Simulation summary

single gas-phase pair of neutral Al and K atoms, head-on approach along the lowest potential curve found, at the stated c.m. energy / scalar-relativistic ωB97M-V (remark: not checked against measurements) / apsis of the collision at 1 eV 2.293 Å / apsis of the collision at 3 eV 1.972 Å / apsis of the collision at 10 eV 1.571 Å / apsis of the collision at 30 eV 1.257 Å / apsis of the collision at 100 eV 0.937 Å / apsis of the collision at 300 eV 0.643 Å
single gas-phase pair of neutral Ti and Hg atoms, head-on approach along the lowest potential curve found, at the stated c.m. energy / scalar-relativistic ωB97M-V (remark: not checked against measurements) / apsis of the collision at 1 eV 2.352 Å / apsis of the collision at 3 eV 2.062 Å / apsis of the collision at 10 eV 1.738 Å / apsis of the collision at 30 eV 1.435 Å / apsis of the collision at 100 eV 1.126 Å / apsis of the collision at 300 eV 0.877 Å